First-principles data

Calculations on a Ga atom (bonded to 5 O; 2.69 Å from the defect) at an O vacancy holding one H (charge +1; as H on metal; the missing O was bonded to 2 In, 1 Ga and 1 Zn; nearest metals In at 2.0 Å, In at 2.1 Å, Ga at 2.7 Å, Zn at 2.9 Å and Zn at 3.0 Å) in amorphous mixed oxide of indium, gallium and zinc in the atomic proportions 3:2:1 with r2SCAN (remark: such values missed their lab check; a learned potential made the glass) yield a ⁷¹Ga NMR quadrupolar coupling parameter C_Q of -18.4 MHz and an EFG asymmetry parameter η of 0.38.